Computed values

According to r²SCAN+rVV10, K3PtAu3 (space group Cmcm) has a density ρ of 7.90 g/cm3, a ΔE vs. competing phases of 76 meV/atom, a cohesion energy of 3.09 eV atom⁻¹ and a DOS at E_F of 0.21 per eV per atom.
At the G0W0@r²SCAN level, NF7C (space group Cm) shows an offset of the lowest direct bandgap above the fundamental bandgap in one-shot GW before excitonic corrections of 0.00 eV.